Sr2YCu2CoO7 (space group Fmmm, No. 69) by r2SCAN+U => quadrupole coupling size (Co) 64.4 MHz, highest NQR line (Co) 13.3 MHz
Mo2CoNi (space group Pmmm, No. 47) by DFT (r2SCAN) => quadrupole coupling size (Co) 3.35 MHz, highest NQR line (Co) 0.716 MHz, field gradient Vzz (Ni) 0.62 ×10²¹ V/m², field gradient's asymmetry (Ni) 0.63, quadrupole coupling size (Ni) 2.44 MHz, highest NQR line (Ni) 1.30 MHz
BaPtBiSb (space group Cmcm) by r2SCAN+rVV10 => quadrupole coupling size (Bi) 354 MHz, highest NQR line (Bi) 59.0 MHz, field gradient Vzz (Sb) 33.5 ×10²¹ V/m², field gradient's asymmetry (Sb) 0.68, quadrupole coupling size (Sb) 440 MHz, highest NQR line (Sb) 123 MHz
Y6Sb2AsTe3 (space group C2/m, No. 12) by r2SCAN+rVV10 => quadrupole coupling size (As) 14.9 MHz, highest NQR line (As) 7.50 MHz
Mn2GaGe (space group I4mm) by DFT (r2SCAN) => quadrupole coupling size (Ge) 47.4 MHz, highest NQR line (Ge) 7.90 MHz
Sc2ZrRu3Ge3 (space group Amm2, No. 38) by DFT (r2SCAN) => quadrupole coupling size (Zr) 9.81 MHz, highest NQR line (Zr) 2.88 MHz
LiBaInF6 (space group P-31c, No. 163) by DFT (r2SCAN) => quadrupole coupling size (Ba) 39.0 MHz, highest NQR line (Ba) 19.5 MHz, field gradient Vzz (In) 1.42 ×10²¹ V/m², field gradient's asymmetry (In) 0.00, quadrupole coupling size (In) 26.6 MHz, highest NQR line (In) 4.43 MHz
ScPd9Sb2 (space group P4/mmm, No. 123) by DFT (r2SCAN) => quadrupole coupling size (Sb) 36.6 MHz, highest NQR line (Sb) 11.0 MHz
SrNF (space group C2/m, No. 12) by DFT (r2SCAN) => quadrupole coupling size (N) 0.144 MHz, highest NQR line (N) 0.132 MHz, field gradient Vzz (F) 0.62 ×10²¹ V/m², field gradient's asymmetry (F) 0.74
VCo2Ga3 (space group P4/mmm) by DFT (r2SCAN) => quadrupole coupling size (Co) 32.8 MHz, highest NQR line (Co) 7.04 MHz
CaLaGa3O7 (space group Cmm2, No. 35) by DFT (r2SCAN) => quadrupole coupling size (La) 99.8 MHz, highest NQR line (La) 21.3 MHz
SrAg2BS4 (space group I-42m, No. 121) by DFT (r2SCAN) => quadrupole coupling size (S) 19.0 MHz, highest NQR line (S) 9.57 MHz